DFT results

Calculations on the reaction CH2CHCH* → CH2CHC* + H* on Ru(0001) with harmonic transition-state theory on RPBE//rev-vdW-DF2 yield a log10 of the forward rate constant in s⁻¹ (200 °C) of 11.4, a log10 of the forward rate constant in s⁻¹ (300 °C) of 11.7, a log10 of the forward rate constant in s⁻¹ (400 °C) of 11.9 and a log10 of the backward rate constant in s⁻¹ (300 °C, per site at unit coverages) of 8.1.
With harmonic transition-state theory on RPBE//rev-vdW-DF2, we obtain for the elementary step NH₃* → NH₂* + H* on NH-covered Mo(110) with 7.1 preadsorbed NH per nm² (slab cell with a surface area of 1.12 nm²) (remark: the layer rearranges into a lower form than its reference; the layer has a lower arrangement that the search missed; counts from the reactant's rearranged layer; the search may have missed a lower arrangement of the layer) a log10 of the forward rate constant in s⁻¹ (200 °C) of 6.1, a log10 of the forward rate constant in s⁻¹ (300 °C) of 7.2 and a log10 of the forward rate constant in s⁻¹ (400 °C) of 8.0.
Calculations on the elementary step Rh(CH₂CHCH₂)₂* + H* → Rh(CH₂CHCH₂)* + CH₃CHCH₂* on Rh(111) with harmonic transition-state theory on RPBE//rev-vdW-DF2 (remark: the saddle is only one stage's, and another may be higher; DFT didn't follow the whole path) yield a log10 of the forward rate constant in s⁻¹ (200 °C, per site at unit coverages) of 4.4, a log10 of the forward rate constant in s⁻¹ (300 °C, per site at unit coverages) of 5.9, a log10 of the forward rate constant in s⁻¹ (400 °C, per site at unit coverages) of 7.0 and a log10 of the backward rate constant in s⁻¹ (300 °C, per site at unit coverages) of 3.8.
With harmonic transition-state theory on rev-vdW-DF2, we obtain for Ru(PF₃)₃(a) → Ru(PF₃)₂(a) + PF₃(a) on the (110) face of CsCl-prototype RuSi terminated by both Ru and Si (remark: this method missed its lab check on barriers) a log10 of the forward rate constant in s⁻¹ (200 °C) of 2.8, a log10 of the forward rate constant in s⁻¹ (300 °C) of 4.5, a log10 of the forward rate constant in s⁻¹ (400 °C) of 5.7 and a log10 of the backward rate constant in s⁻¹ (300 °C, per site at unit coverages) of 4.9.